First-principles data

## In5PdSc (space group P4/mmm, no. 123), Hf substituting for Sc (Hf(Sc)), substituted fraction x = 1/4
DFT (r2SCAN) results
electronic DOS in a window of about ±0.4 eV centered on the Fermi energy: 0.381 states/eV per atom

## Bi2IrSc4 (space group I4/mcm, no. 140)
DFT-PBEsol results
elastic modulus C33: 135.5 GPa
elastic modulus C44: 21.20 GPa
VRH Poisson's ratio: 0.294
aggregate compressional wave velocity V_P: 3.611 km s⁻¹
transverse elastic wave velocity in the polycrystal: 1.951 km s⁻¹
Θ_D (elastic): 226.0 K

## (11-20) AgAu2GaSc4 surface (space group R-3m, no. 166), 7.1 Å thick film
DFT-PBEsol results
work function: 3.83 eV

## AlF2GaS2 (space group Pm, no. 6)
r2SCAN+D3(BJ) results
hole effective mass m_h* harmonically averaged over directions: 1.939 m_e
ΔH_mix relative to GaSF (P3m1) and AlSF (P3m1): 0.697 meV/atom

## LaZnAl (space group C2/m), (110) surface, 7.9 Å film
DFT-PBEsol results
work function: 3.24 eV

## Rb3NaW2O8 (space group P-3m1), Ta substituting for W, 1 in 6
vdW-DF-cx results
net spin magnetic moment per cell: 1 μB
largest single-site spin moment (m_max): 0.390 μB

## (100) AlAsB2P2 surface (space group C2, no. 5), 15.4 Å thick film
vdW-DF3-opt1 results
EA: 4.53 eV

## NbRu5Si4 (space group P4/mmm)
PET-OMAD-S (machine-learned potential) results
average volume per atom: 12.9 A^3/atom

## InN7Sc5Y (space group R3m, no. 160), Mn substituting for Sc (Mn(Sc)) (site 2 of 5), substituted fraction x = 1/15
r2SCAN+rVV10 results
net spin magnetic moment per cell: 4 μB
largest single-site spin moment (m_max): 3.585 μB

## MoS3SeV (space group P3m1, no. 156), neutral S-site vacancy (v(S)) (site 3 of 6), 36-atom simulation cell, with respect to the elemental phases
r2SCAN+D3(BJ) results
formation energy E_f: 2.02 eV

## NaZnSO4F (space group C2/c), neutral O vacancy (site 2 of 2), 32-atom cell, from the pure elements
hybrid DFT (HSE06) results
remark: doubtful: it includes the strain energy of another functional's geometry
formation energy E_f: 2.89 eV

## Sb2TaTi5 (space group P-4m2, no. 115)
DFT (r2SCAN) results
average volume per atom: 17.8 A^3/atom